{"compound": "LaScO₃", "space_group": "P2₁/m", "method": "DFT-PBE", "elastic Debye temperature [K]": 381.6}
{"compound": "In₂TeSe", "space_group": "P4/mmm", "method": "PET-MAD-S 1.6 (machine-learned potential)", "elastic Debye temperature [K]": 190.2}
{"compound": "L12 PtAu₃", "method": "EAM (force field)", "elastic Debye temperature [K]": 94.73}
{"compound": "Ta₂AsP", "space_group": "Pc", "method": "r2SCAN+D3(BJ)", "elastic Debye temperature [K]": 419.3}
{"compound": "Li2MgHg", "space_group": "P4/mmm", "method": "DFT-r2SCAN", "elastic Debye temperature [K]": 237.8}
{"compound": "W₂Cr₅", "space_group": "C2/m", "method": "DFT-PBEsol", "elastic Debye temperature [K]": 477.2}
{"compound": "Li₃AgC₂O₆", "space_group": "P1", "method": "SevenNet-0 (machine-learned potential)", "elastic Debye temperature [K]": 327.6}
{"compound": "In₂Ga₂As₃Sb", "space_group": "Amm2", "method": "DFT (LDA)", "elastic Debye temperature [K]": 262.3}
{"compound": "Sr₃Ca₅", "space_group": "I4/mmm", "method": "r2SCAN+D3(BJ)", "elastic Debye temperature [K]": 172.9}
{"compound": "SnSiO₄", "space_group": "C2", "method": "DFT-PBEsol", "elastic Debye temperature [K]": 252.6}
{"compound": "SnPb₃Te₄", "space_group": "Pm3̄m", "method": "DFT-PBE", "elastic Debye temperature [K]": 184.2}
{"compound": "In₄AlSb₅", "space_group": "Cm", "method": "SevenNet-l3i5 (machine-learned potential)", "elastic Debye temperature [K]": 162.6}